First-principles data

Calculations on Ta5Mn4Rh in P4/mmm with r2SCAN (remark: doubtful: two programs disagree under PBEsol) yield a density of states N(E) averaged over approximately EF ± 0.2 eV of 0.569 states/eV per atom.
With OFR2, we obtain for Hf6CoS2 in P-62m a density of states N(E) averaged over approximately EF ± 0.2 eV of 0.514 states/eV per atom.
With SG4, we obtain for Sr₂CoGe in R3m (-2% uniaxial strain parallel to [0001]) a density of states N(E) averaged over approximately EF ± 0.2 eV of 1.048 states/eV per atom, a total energy per atom referenced to zero strain of 1.571 meV atom⁻¹ and a stress along the uniaxial loading direction (positive for tension) of -0.760 GPa.
Calculations on Mn₂Pd₃Ni in C2/m (ε = -2.4% along [010], all other strain components zero) with optPBE-vdW yield a density of states N(E) averaged over approximately EF ± 0.2 eV of 0.674 states/eV per atom, a spin polarization near the Fermi level of -27.22 % and a maximum local spin moment of 3.783 μB.